TiRuAs (P6̄2m, No. 189)
functional: DFT-r2SCAN
unscreened plasma energy of free electrons: 2.55 eV
least unscreened plasma energy over polarisations: 1.79 eV
lowest plasmon: 21.43 eV
sunlight absorbed by an opaque piece: 45 %
daylight through a 10 nm film: 16 %
width of hyperbolic range: 0.00 eV

Ca₂Rh₃Al (R3̄m, No. 166)
functional: DFT-r2SCAN
unscreened plasma energy of free electrons: 3.89 eV
least unscreened plasma energy over polarisations: 3.72 eV
lowest plasmon: 8.90 eV
plasmonic quality −ε1/ε2 at 633 nm: 0.28
sunlight absorbed by an opaque piece: 38 %
daylight through a 10 nm film: 25 %

ScFe2 (Fd-3m)
functional: DFT-r2SCAN
unscreened plasma energy of free electrons: 3.61 eV
lowest plasmon: 9.21 eV
plasmonic quality −ε1/ε2 at 633 nm: 0.13
sunlight absorbed by an opaque piece: 42 %
daylight through a 10 nm film: 22 %
mean interband ε2 from 800 to 2500 nm: 36

Sc₂Zn₁₆In (R3m, No. 160)
functional: DFT-r2SCAN
unscreened plasma energy of free electrons: 4.31 eV
least unscreened plasma energy over polarisations: 4.16 eV
lowest plasmon: 12.63 eV
sunlight absorbed by an opaque piece: 36 %
daylight through a 10 nm film: 12 %
width of hyperbolic range: 0.00 eV

CaAu5Zn (I-4m2)
functional: DFT-r2SCAN
unscreened plasma energy of free electrons: 5.16 eV
least unscreened plasma energy over polarisations: 4.78 eV
plasmonic quality −ε1/ε2 at 633 nm: 0.62
sunlight absorbed by an opaque piece: 31 %
daylight through a 10 nm film: 29 %
width of hyperbolic range: 0.00 eV

La₂Mg₃Ag₄ (Cmce, No. 64)
functional: DFT-r2SCAN
unscreened plasma energy of free electrons: 2.80 eV
least unscreened plasma energy over polarisations: 2.60 eV
lowest plasmon: 10.12 eV
plasmonic quality −ε1/ε2 at 633 nm: 0.90
sunlight absorbed by an opaque piece: 32 %
daylight through a 10 nm film: 33 %

Y₂NiRhAl₄ (Amm2, No. 38)
functional: DFT-r2SCAN
unscreened plasma energy of free electrons: 3.78 eV
least unscreened plasma energy over polarisations: 2.96 eV
lowest plasmon: 14.88 eV
plasmonic quality −ε1/ε2 at 633 nm: 0.08
sunlight absorbed by an opaque piece: 43 %
daylight through a 10 nm film: 27 %

CaCu₃Ga₅ (Cmcm, No. 63)
functional: DFT-r2SCAN
unscreened plasma energy of free electrons: 4.54 eV
least unscreened plasma energy over polarisations: 4.06 eV
lowest plasmon: 13.70 eV
plasmonic quality −ε1/ε2 at 633 nm: 0.31
sunlight absorbed by an opaque piece: 33 %
daylight through a 10 nm film: 15 %

PuMnGe (P6₃/mmc, No. 194)
functional: DFT-r2SCAN
unscreened plasma energy of free electrons: 2.75 eV
least unscreened plasma energy over polarisations: 1.73 eV
lowest plasmon: 14.92 eV
sunlight absorbed by an opaque piece: 48 %
daylight through a 10 nm film: 23 %
width of hyperbolic range: 0.02 eV

ZrTi₂Ni₂ (P4/mbm, No. 127)
functional: DFT-r2SCAN
unscreened plasma energy of free electrons: 2.83 eV
least unscreened plasma energy over polarisations: 2.18 eV
lowest plasmon: 15.51 eV
plasmonic quality −ε1/ε2 at 633 nm: 0.18
sunlight absorbed by an opaque piece: 37 %
daylight through a 10 nm film: 21 %

Zr2TiInO (P4/mmm)
functional: DFT-r2SCAN
unscreened plasma energy of free electrons: 2.79 eV
least unscreened plasma energy over polarisations: 2.21 eV
lowest plasmon: 14.81 eV
plasmonic quality −ε1/ε2 at 633 nm: 0.00
sunlight absorbed by an opaque piece: 43 %
daylight through a 10 nm film: 20 %

Hf₂Cu₂Ga₃ (Cmcm, No. 63)
functional: DFT-r2SCAN
unscreened plasma energy of free electrons: 3.10 eV
least unscreened plasma energy over polarisations: 2.49 eV
lowest plasmon: 15.29 eV
sunlight absorbed by an opaque piece: 45 %
daylight through a 10 nm film: 23 %
width of hyperbolic range: 0.00 eV

Zr2NiGe2 (C2/m)
functional: DFT-r2SCAN
unscreened plasma energy of free electrons: 2.68 eV
least unscreened plasma energy over polarisations: 2.55 eV
lowest plasmon: 17.76 eV
sunlight absorbed by an opaque piece: 48 %
daylight through a 10 nm film: 25 %
width of hyperbolic range: 0.00 eV

HfTiZn₄ (F4̄3m, No. 216)
functional: DFT-r2SCAN
unscreened plasma energy of free electrons: 3.85 eV
lowest plasmon: 14.61 eV
plasmonic quality −ε1/ε2 at 633 nm: 0.21
sunlight absorbed by an opaque piece: 41 %
daylight through a 10 nm film: 27 %
mean interband ε2 from 800 to 2500 nm: 40

La₃Pt₈In (R3m, No. 160)
functional: DFT-r2SCAN
unscreened plasma energy of free electrons: 2.94 eV
least unscreened plasma energy over polarisations: 2.76 eV
lowest plasmon: 12.25 eV
sunlight absorbed by an opaque piece: 44 %
daylight through a 10 nm film: 18 %
width of hyperbolic range: 0.00 eV

YSc₃Zn₄ (P4/mmm, No. 123)
functional: DFT-r2SCAN
unscreened plasma energy of free electrons: 3.97 eV
least unscreened plasma energy over polarisations: 3.45 eV
lowest plasmon: 13.17 eV
sunlight absorbed by an opaque piece: 48 %
daylight through a 10 nm film: 29 %
width of hyperbolic range: 0.00 eV

La6BiAs2S3 (C2/m)
functional: r2SCAN+rVV10
unscreened plasma energy of free electrons: 3.27 eV
least unscreened plasma energy over polarisations: 2.93 eV
lowest plasmon: 1.37 eV
width of clear window above plasmon: 0.09 eV
sunlight absorbed by an opaque piece: 62 %
daylight through a 10 nm film: 57 %

Ti₃Pd₂Pt₃ (Immm, No. 71)
functional: DFT-r2SCAN
unscreened plasma energy of free electrons: 3.35 eV
least unscreened plasma energy over polarisations: 1.43 eV
lowest plasmon: 12.23 eV
sunlight absorbed by an opaque piece: 46 %
daylight through a 10 nm film: 19 %
width of hyperbolic range: 0.16 eV

Sc3MgRh4 (R-3m)
functional: DFT-r2SCAN
unscreened plasma energy of free electrons: 4.99 eV
lowest plasmon: 10.47 eV
plasmonic quality −ε1/ε2 at 633 nm: 0.53
sunlight absorbed by an opaque piece: 40 %
daylight through a 10 nm film: 40 %
width of hyperbolic range: 0.00 eV

YPd₂ (Cmcm, No. 63)
functional: DFT-r2SCAN
unscreened plasma energy of free electrons: 4.35 eV
least unscreened plasma energy over polarisations: 4.02 eV
lowest plasmon: 10.07 eV
sunlight absorbed by an opaque piece: 49 %
daylight through a 10 nm film: 28 %
width of hyperbolic range: 0.00 eV

Ca₃Cu₇Ag₂ (R3̄m, No. 166)
functional: DFT-r2SCAN
unscreened plasma energy of free electrons: 4.46 eV
least unscreened plasma energy over polarisations: 4.31 eV
lowest plasmon: 8.96 eV
plasmonic quality −ε1/ε2 at 633 nm: 1.6
sunlight absorbed by an opaque piece: 25 %
daylight through a 10 nm film: 45 %

LaMgPd₂Si₂ (P3̄m1, No. 164)
functional: DFT-r2SCAN
unscreened plasma energy of free electrons: 5.17 eV
least unscreened plasma energy over polarisations: 4.09 eV
lowest plasmon: 14.68 eV
plasmonic quality −ε1/ε2 at 633 nm: 0.26
sunlight absorbed by an opaque piece: 43 %
daylight through a 10 nm film: 44 %

Hf₄SiTe₅ (C2/m, No. 12)
functional: r2SCAN+rVV10
unscreened plasma energy of free electrons: 2.78 eV
least unscreened plasma energy over polarisations: 1.68 eV
lowest plasmon: 17.98 eV
sunlight absorbed by an opaque piece: 57 %
daylight through a 10 nm film: 33 %
width of hyperbolic range: 0.16 eV

Ni₂Pt₃Au (P4/mmm, No. 123)
functional: DFT-r2SCAN
unscreened plasma energy of free electrons: 6.43 eV
least unscreened plasma energy over polarisations: 5.79 eV
plasmonic quality −ε1/ε2 at 633 nm: 0.63
sunlight absorbed by an opaque piece: 27 %
daylight through a 10 nm film: 20 %
width of hyperbolic range: 0.00 eV